BaCd2P2 (P-3m1, trigonal), neutral vacancy on the P sublattice (V_P), 30-site supercell, all Δμ = 0 relative to the elemental phases by PBE (remark: doubtful) -> defect formation energy 2.12 eV
SnSi2Ge3 (Cm), neutral Si-on-Ge antisite (next to 1 Ge, 1 Si and 2 Sn), 36-atom cell, from the pure elements by PW91 (remark: doubtful: it includes the strain energy of another functional's geometry) -> defect formation energy 0.03 eV
NaLiNb2O6 (R3, rhombohedral), neutral vacancy on the Li sublattice (V_Li), 40-site supercell, all Δμ = 0 relative to the elemental phases by MACE-MPA-0+D3(BJ) (machine-learned potential) -> defect formation energy 4.55 eV
Zn2SSe (R3m, rhombohedral), neutral antisite S on the Se sublattice (S_Se), 28-site supercell, all Δμ = 0 relative to the elemental phases by WC (remark: doubtful: it includes the strain energy of another functional's geometry) -> defect formation energy -0.34 eV
WSiC2 (P3m1, trigonal), neutral antisite Si on the C sublattice (Si_C) (next to 4 Si), 32-site supercell, all Δμ = 0 relative to the elemental phases by vdW-DF-C09 (remark: doubtful: it includes the strain energy of another functional's geometry) -> defect formation energy 3.36 eV
SnSiO4 (Cmmm, orthorhombic), neutral vacancy on the Sn sublattice (V_Sn), 24-site supercell, all Δμ = 0 relative to the elemental phases by MACE-MPA-0+D3(BJ) (machine-learned potential) -> defect formation energy 8.99 eV
CdHg2Se3 (P3m1, trigonal), neutral antisite Hg on the Se sublattice (Hg_Se) (next to 4 Hg), 24-site supercell, all Δμ = 0 relative to the elemental phases by PBE -> defect formation energy 1.46 eV
MgVPBr (P4/mmm, tetragonal), neutral antisite vanadium on the Mg sublattice, 32-site supercell, all Δμ = 0 relative to the elemental phases by PBE -> defect formation energy 1.08 eV
Ti3CN2 (P21/m, monoclinic), neutral vacancy on the Ti sublattice (V_Ti) (next to 2 C and 4 N), 24-site supercell, all Δμ = 0 relative to the elemental phases by MACE-MPA-0 (machine-learned potential) -> defect formation energy 5.14 eV
W4SSe7 (Pm, monoclinic), neutral vacancy on the Se sublattice (V_Se) (site 5 of 7), 24-site supercell, all Δμ = 0 relative to the elemental phases by PET-OMat-S (machine-learned potential) (remark: doubtful: it includes the strain energy of another functional's geometry) -> defect formation energy 2.94 eV
Y3C2I (P-3m1, trigonal), neutral vacancy on the Y sublattice (V_Y) (6-fold site), 24-site supercell, all Δμ = 0 relative to the elemental phases by PBE -> defect formation energy 7.26 eV
CdCl2-type CdBr2, neutral native Br interstitial (Br_i), 36-atom cell, Br-rich growth conditions by r²SCAN+D3(BJ) (remark: doubtful: it includes the strain energy of another functional's geometry) -> defect formation energy 1.68 eV
W4Se7Te (Pm, monoclinic), neutral vacancy on the Se sublattice (V_Se) (site 7 of 7), 24-site supercell, all Δμ = 0 relative to the elemental phases by PBE+D3(BJ) -> defect formation energy 3.33 eV
A15 Nb3Os (Pm-3n, cubic), neutral vacancy on the Os sublattice (V_Os), 32-atom cell, Nb-rich growth conditions by SevenNet-0 (machine-learned potential) -> defect formation energy 2.47 eV
NiAl5 (P2/m, monoclinic), neutral antisite Ni on the Al sublattice (Ni_Al) (next to 10 Al and 2 Ni), 36-atom cell, Al-rich growth conditions by PET-OMat-S (machine-learned potential) -> defect formation energy -0.14 eV
2H delafossite CuGaO2, neutral antisite Ga on the Cu sublattice (Ga_Cu), 32-site supercell, all Δμ = 0 relative to the elemental phases by SevenNet-l3i5 (machine-learned potential) -> defect formation energy -0.38 eV